When NaLi2AcP2 in P-3m1 (+1.6% uniaxial strain along [0001]) is calculated with WC, the median energy of the optical transitions is 3.458 eV.
When tetragonal CdZnTe2 in P-4m2, no. 115 (ε_[110] = +3%, uniaxial) is calculated with HSE06+BSE, the median energy of the optical transitions is 3.933 eV.
We ran MS-B86bl on rhombohedral Sc4Si3GeO14 in R-3m, no. 166 and found that its median energy of the optical transitions is 9.400 eV.
When tetragonal CsKCa2Sb2 in P4mm, no. 99 (lattice fixed to that of CsKCa2Bi2) is calculated with HSE06+BSE, the median energy of the optical transitions is 3.022 eV.
We ran DFT-PBEsol on Cu4InGaAl2S8 in Amm2 and found that its median energy of the optical transitions is 5.157 eV.
When GeZrO3 in Pm-3m is calculated with TM, the median energy of the optical transitions is 4.341 eV.
We ran LAK on tetragonal CO2 in P42/mnm, no. 136 (under 2 GPa) and found that its median energy of the optical transitions is 10.23 eV.
We ran rVV10 on orthorhombic CS2 in Cmce, no. 64 and found that its median energy of the optical transitions is 3.868 eV.
When Ga2PN in Amm2 is calculated with DFT-r2SCAN, the median energy of the optical transitions is 4.340 eV.
When wurtzite-stannite Cu2ZnSiSe4 is calculated with mBJ, the median energy of the optical transitions is 5.616 eV.
When tetragonal Ga5H9 in I4mm, no. 107 is calculated with rev-vdW-DF2, the median energy of the optical transitions is 4.933 eV.
We ran DFT-r2SCAN on tetragonal CdAs2 in I4122, no. 98 (ε_biax = +2% in the (110) plane, all other strains zero) and found that its median energy of the optical transitions is 3.199 eV, its energy relative to the unstrained cell is 6.505 meV/atom and its mean in-plane stress, positive in tension is 2.140 GPa.
When orthorhombic CP2OSe2 in P212121, no. 19 is calculated with MS1, the median energy of the optical transitions is 3.754 eV.
We ran DFT-r2SCAN on monoclinic SrCa4MgO6 in C2/m, no. 12 and found that its median energy of the optical transitions is 9.609 eV.
We ran DFT-PBEsol on Ge in P43212 (+3% biaxial strain in the (100) plane) and found that its median energy of the optical transitions is 1.855 eV, its energy relative to the unstrained cell is 14.74 meV/atom and its mean in-plane stress, positive in tension is 3.658 GPa.
We ran B3PW91 on orthorhombic CdTiO3 in Pnma, no. 62 and found that its median energy of the optical transitions is 7.259 eV.
When RbIF6 in R-3m is calculated with DFT-PBEsol, the median energy of the optical transitions is 7.803 eV.
We ran DFT-PBEsol on monoclinic In2Hf2O7 in C2/m, no. 12 and found that its median energy of the optical transitions is 8.248 eV.
When monoclinic Mg2HgZnS4 in Cm, no. 8 is calculated with TASK, the median energy of the optical transitions is 8.038 eV.
We ran DFT-PBEsol on monoclinic Ca2Si3O8 in C2/m, no. 12 and found that its median energy of the optical transitions is 11.79 eV.
When K5H4F in R-3m is calculated with WC, the median energy of the optical transitions is 6.319 eV.
We ran r2SCAN+D3(BJ) on downeyite (SeO2) (ε_[100] = -2.4%, uniaxial) and found that its median energy of the optical transitions is 7.225 eV, its energy relative to the unstrained cell is 0.816 meV/atom and its uniaxial stress, positive in tension is -0.584 GPa.
When tetragonal Ba2CdSe2F2 in P-4m2, no. 115 (+1.2% [100]/[001] shear strain) is calculated with DFT-r2SCAN, the median energy of the optical transitions is 6.063 eV, the energy relative to the unstrained cell is 0.361 meV/atom and the shear stress is 0.375 GPa.
We ran OFR2 on orthorhombic CsCdZn3As3 in Pmm2, no. 25 and found that its median energy of the optical transitions is 3.300 eV.